Calculated properties

HSE06 on r2SCAN geometries predicts that an O atom (bonded to 3 In and 1 Zn; 3.75 Å from the defect) at interstitial H (charge +1; as a hydroxyl; nearest metals In at 2.5 Å, Ga at 2.6 Å, Ga at 2.7 Å, Zn at 2.7 Å and In at 3.0 Å) in a-InGaZnO4 (remark: such values missed their lab check; a learned potential made the glass) has a nuclear quadrupole coupling constant C_Q of ¹⁷O of 2.31 MHz.